First-principles data

Crystal	Case	Theory	Remark	Energy change on reactive adsorption of the gas-phase molecule (negative if exothermic) [eV]
CF2 on the hydroxylated (001) facet of monoclinic-phase HfO2 bearing 7.6 bridging OH nm⁻²	coverage 0.95 per nm², reacted: split into CF (on Hf and O) and F (on Hf), 1 C-F bond opened	RPBE-D3//r2SCAN+rVV10	not checked against measurements; other products may be lower	-2.33
CoCp(CO)2 adsorbed on Si(100)-(2×1), with one F on each dimer atom	coverage 0.85 per nm², reacted: 1 of its O on 1 Si, 1 of its C on 1 Si, inserted into a surface bond, and in the surface 1 Si-Si bond opened	HSE06-D3//r2SCAN+rVV10	not checked against measurements; other products may be lower	-0.48
3-hexyne adsorbed on amorphous SiO2 with 2.1 OSiMe3 and 2.1 OH per nm²	coverage 0.69 per nm², reacted: C7H13 (with CH3 from the surface, on Si)	rev-vdW-DF2//r2SCAN+rVV10	not checked against measurements; one small patch, and a learned potential made the glass; the surface is metastable, as it has a lower form; other products may be lower	-1.50